Computed values

At the SCAN level, InAg2AlO4 in P-3m1 (remark: doubtful: it includes the strain energy of another functional's geometry) shows an E_form of -1.66 eV/atom.
According to rVV10, PtMoS2Te2 in P3m1 has an E_form of -0.35 eV/atom.
At the OFR2 level, Pd2Mn in Immm (remark: not the ground state) shows an E_form of -0.21 eV/atom.
According to SCAN, NaAuC2 in P4/mmm (remark: doubtful: it includes the strain energy of another functional's geometry) has an E_form of 0.17 eV/atom.